When the gas-phase dissociation IrO(OH)2 → Ir(OH)2 + O is calculated with r2SCAN-D4//ωB97X-D3(BJ) (remark: not checked against measurements; includes a large, rough spin-orbit shift; a ground state's spin is unsure), the bond strength (BDE, 0 K) is 5.20 eV. When the gas-phase dissociation Ir(allyl)(CO)3 → Ir(allyl)(CO)2 + CO is calculated with PBE0-D3(BJ)//ωB97X-D3(BJ) (remark: not checked against measurements), the bond strength (BDE, 0 K) is 0.96 eV. When the gas-phase dissociation Ru(CO)3(tBu-dad) → Ru(CO)3 + tBu-dad (tBu-dad: 1,4-di-tert-butyl-1,4-diazabutadiene) is calculated with B2GP-PLYP-D3(BJ)//ωB97X-D3(BJ) (remark: not checked against measurements; spin-contaminated), the bond strength (BDE, 0 K) is 2.57 eV. We ran PBE0-D3(BJ)//ωB97X-D3(BJ) on the splitting of a free FeOCl₂ molecule into neutral FeOCl and Cl fragments (remark: not checked against measurements; the double hybrid and the other functionals disagree; a ground state's spin is unsure) and found that its bond strength (BDE, 0 K) is 2.32 eV. When the gas-phase dissociation Si(NMe2)3(OMe) → Si(NMe2)2(OMe) + NMe2 is calculated with ωB97M-V//ωB97X-D3(BJ) (remark: not checked against measurements), the bond strength (BDE, 0 K) is 4.38 eV. When the splitting of a free BHBr₂ molecule into neutral BHBr and Br fragments is calculated with PBE0-D3(BJ)//ωB97X-D3(BJ) (remark: not checked against measurements), the bond strength (BDE, 0 K) is 4.38 eV. We ran r2SCAN-D4//ωB97X-D3(BJ) on the gas-phase dissociation Co(allyl)(CO)2 → Co(allyl)(CO) + CO (remark: not checked against measurements; the double hybrid and the other functionals disagree) and found that its bond strength (BDE, 0 K) is 2.15 eV. We ran r2SCAN-D4//ωB97X-D3(BJ) on the gas-phase dissociation Mg(CF3)Cl → MgCl + CF3 (remark: not checked against measurements) and found that its bond strength (BDE, 0 K) is 2.48 eV. When the reaction MoI(g) → Mo(g) + I(g) is calculated with r2SCAN-D4//ωB97X-D3(BJ) (remark: not checked against measurements; includes a large, rough spin-orbit shift), the bond strength (BDE, 0 K) is 2.54 eV. When the splitting of a free Si₂HCl₅ molecule into neutral SiHCl₂SiCl₂ and Cl fragments (parent molecule: pentachlorodisilane) is calculated with B2GP-PLYP-D3(BJ)//ωB97X-D3(BJ) (remark: not checked against measurements), the bond strength (BDE, 0 K) is 4.52 eV. We ran r2SCAN-D4//ωB97X-D3(BJ) on the dissociation of gaseous RuCl₃(OH) into RuCl₃ and OH (remark: not checked against measurements) and found that its bond strength (BDE, 0 K) is 2.64 eV. When the gas-phase dissociation PH2(iPr) → PH(iPr) + H is calculated with CCSD(T)//ωB97X-D3(BJ) (remark: not checked against measurements), the bond strength (BDE, 0 K) is 3.44 eV.